Calculated properties

Task: estimate the optB88-vdW result for a neutral vacancy on the P sublattice (V_P) (6-fold site) in hexagonal ScNi6P4 in P-6m2, no. 187 (cell size N_atoms = 33).
Answer: density of states within about 0.4 eV of the Fermi energy 0.545 states/eV per atom

Task: estimate the GGA-PBEsol result for a neutral vacancy on the Zn sublattice (V_Zn) in orthorhombic Mg4LaZn in Pmma, no. 51 (cell size N_atoms = 24).
Answer: density of states within about 0.4 eV of the Fermi energy 0.641 states/eV per atom

Task: estimate the HSE result for a neutral Ru interstitial in Ca2RuRh3Si4 in P-4m2 (30-atom cell).
Answer: density of states within about 0.4 eV of the Fermi energy 0.296 states/eV per atom

Q: What does GGA-PBEsol give for hexagonal Ta4Nb3 in P6/mmm, no. 191?
A: The density of states within about 0.4 eV of the Fermi energy is 0.981 states/eV per atom.